Simulation summary

MoW in Pmm2, -2.4% [010] uniaxial strain by PBEsol => a-axis length 4.490 Å, lattice constant b 4.339 Å, unit-cell edge length c 6.315 Å, D_calc 15.10 g/cm³, mean nearest-neighbor separation 2.682 Å, min. W–1NN distance 2.680 Å
GeSi2O6 in C2, under biaxial strain of -2% in the (001) plane by PBEsol => a-axis length 8.494 Å, lattice constant b 4.832 Å, unit-cell edge length c 5.550 Å, D_calc 3.277 g/cm³, mean nearest-neighbor separation 1.638 Å, min. Ge–1NN distance 1.739 Å